DFT results

According to WC, In<sub>2</sub>SiGeO<sub>7</sub> (Imma) (remark: doubtful: it includes the strain energy of another functional's geometry) has an E<sub>f</sub> of -1.97 eV atom⁻¹.

At the WC level, In5GaAs2Bi4 (C2) (remark: doubtful: it includes the strain energy of another functional's geometry) shows an E<sub>f</sub> of -0.01 eV atom⁻¹.

According to r²SCAN, AgCu<sub>2</sub>AsO<sub>4</sub> (Pmn2<sub>1</sub>) has an E<sub>f</sub> of -0.77 eV atom⁻¹.

At the r²SCAN level, Cs<sub>2</sub>NaLiTeSe (I2<sub>1</sub>2<sub>1</sub>2<sub>1</sub>) shows an E<sub>f</sub> of -1.28 eV atom⁻¹.

At the rSCAN level, MgZn3S2Se2 (Pm) (remark: doubtful: it includes the strain energy of another functional's geometry) shows an E<sub>f</sub> of -1.07 eV atom⁻¹.

At the PET-OMat-S (machine-learned potential) level, the yttrium titanium nitride Y<sub>3</sub>TiN<sub>4</sub> (Cmmm) shows an E<sub>f</sub> of -1.68 eV atom⁻¹.

At the GGA-PBEsol level, CsScS2 (P63/mmc) shows an E<sub>f</sub> of -1.78 eV atom⁻¹.

According to r2SCAN+D3(BJ)-ATM, the Zr-Ag-Al compound ZrAgAl (I4mm) has an E<sub>f</sub> of -0.29 eV atom⁻¹.

At the GGA-PBEsol level, the strontium tin sulfide SrSnS<sub>2</sub> (Pm) shows an E<sub>f</sub> of -1.35 eV atom⁻¹.

At the HSE level, the potassium barium vanadium oxide KBaV<sub>2</sub>O<sub>6</sub> (Fm-3m) shows an E<sub>f</sub> of -2.41 eV atom⁻¹.

According to SevenNet-0 (machine-learned potential), AgPbCl3 (Pm) has an E<sub>f</sub> of -0.94 eV atom⁻¹.

According to MACE-MPA-0 (machine-learned potential), the Ca-Cu compound CaCu<sub>2</sub> (Imma) has an E<sub>f</sub> of -0.13 eV atom⁻¹.

At the GGA-PBEsol level, Hf2ZrRh6Ga3 (Immm) shows an E<sub>f</sub> of -0.91 eV atom⁻¹.

At the r²SCAN level, the Pd-Au-In compound Pd<sub>2</sub>AuIn<sub>4</sub> (C2/m) shows an E<sub>f</sub> of -0.42 eV atom⁻¹.

According to GGA-PBEsol, the gold aluminum sulfide AuAlS<sub>2</sub> (C2/c) has an E<sub>f</sub> of -0.73 eV atom⁻¹.

At the GGA-PBEsol level, SrCu2In5 (C2/m) shows an E<sub>f</sub> of -0.20 eV atom⁻¹.

At the GGA-PBEsol level, Al<sub>5</sub>B<sub>2</sub>P<sub>2</sub>As<sub>5</sub> (R3m) shows an E<sub>f</sub> of -0.18 eV atom⁻¹.

At the HSE level, the calcium hafnium tantalum antimonide Ca<sub>2</sub>HfTaSb<sub>4</sub> (P2/m) shows an E<sub>f</sub> of -0.62 eV atom⁻¹.

According to r²SCAN, CaGa2SiP2N2 (Fmm2) has an E<sub>f</sub> of -0.58 eV atom⁻¹.

According to MS-B86bl, the lead tin selenide Pb<sub>3</sub>Sn<sub>2</sub>Se<sub>5</sub> (R-3m) (remark: doubtful: it includes the strain energy of another functional's geometry) has an E<sub>f</sub> of -0.42 eV atom⁻¹.

At the HSE level, Nb<sub>4</sub>CN (P-3m1) shows an E<sub>f</sub> of -0.81 eV atom⁻¹.

According to r²SCAN, W<sub>2</sub>VC<sub>2</sub>Si (Amm2) has an E<sub>f</sub> of -0.11 eV atom⁻¹.

At the DFT-LDA level, Ta2CB (P-3m1) shows an E<sub>f</sub> of -0.15 eV atom⁻¹.

At the rMS-RPBEl level, the barium hafnium tantalum oxide Ba<sub>2</sub>HfTaO<sub>6</sub> (Fm-3m) shows an E<sub>f</sub> of -2.96 eV atom⁻¹.

According to r2SCAN+SOC, Ga<sub>2</sub>AlPTe<sub>3</sub> (Cm) has an E<sub>f</sub> of -0.45 eV atom⁻¹.

According to rev-vdW-DF2, the sodium copper zirconium selenide Na<sub>2</sub>Cu<sub>2</sub>ZrSe<sub>4</sub> (C2/m) (remark: doubtful: it includes the strain energy of another functional's geometry) has an E<sub>f</sub> of -0.93 eV atom⁻¹.

At the DFT-LDA level, the barium strontium tin oxide BaSr<sub>2</sub>SnO (P4/mmm) shows an E<sub>f</sub> of -1.66 eV atom⁻¹.

According to r²SCAN, RbLiGeF<sub>6</sub> (P312) has an E<sub>f</sub> of -2.97 eV atom⁻¹.

According to GGA-PBEsol, the Ta-Nb-Au compound Ta<sub>3</sub>NbAu<sub>6</sub> (Amm2) has an E<sub>f</sub> of -0.12 eV atom⁻¹.

According to GGA-PBEsol, the strontium calcium selenide SrCa<sub>2</sub>Se<sub>3</sub> (P-3m1) has an E<sub>f</sub> of -2.04 eV atom⁻¹.

According to PET-OMat-S (machine-learned potential), the La-Ag-Al-Ga compound La<sub>2</sub>Ag<sub>6</sub>AlGa<sub>3</sub> (P-6m2) has an E<sub>f</sub> of -0.28 eV atom⁻¹.

At the WC level, the rubidium potassium gold arsenide RbKAuAs (Amm2) (remark: doubtful: it includes the strain energy of another functional's geometry) shows an E<sub>f</sub> of -0.47 eV atom⁻¹.